{"compound": "Al2Se2Te monolayer, α-In2Se3 structure, selenium-aluminum-tellurium-aluminum-selenium from the bottom", "system": "in a form that is polar, but stacked as AbBaC, on its own relaxed lattice", "method": "r2SCAN meta-GGA", "remark": "not checked against measurements", "energy relative to the polar phase [meV per 5-atom cell]": -15.19}
{"compound": "α-In2Se3-type AlGaTe3 monolayer ordered Te-Al-Te-Ga-Te upward", "system": "the polar form is the one with its fourfold metal below, in a form that is polar, but stacked as AbBaC, on its own relaxed lattice", "method": "DFT (PBEsol)", "remark": "not checked against measurements; rough, as the gap is nearly or fully closed; the gap closes away from the polar form, so it's sensitive to the k-mesh; the polar form is unstable", "energy relative to the polar phase [meV per 5-atom cell]": 2.85}
{"compound": "monolayer Ga2S3 in the α-In2Se3 structure", "system": "at +1% biaxial strain, in a form with both metals fourfold, on the polar form's lattice", "method": "r2SCAN+rVV10", "remark": "not checked against measurements", "energy relative to the polar phase [meV per 5-atom cell]": 72.98}
{"compound": "AlInSeTe2 in a single α-In2Se3-type layer with bottom-up stacking Te, Al, Se, In, Te", "system": "the polar form is the one with its fourfold metal below, in a form with sixfold metals and the middle anion centred (AbCaB), on the polar form's lattice", "method": "DFT (PBEsol)", "remark": "not checked against measurements; the gap closes away from the polar form, so it's sensitive to the k-mesh", "energy relative to the polar phase [meV per 5-atom cell]": 454.92}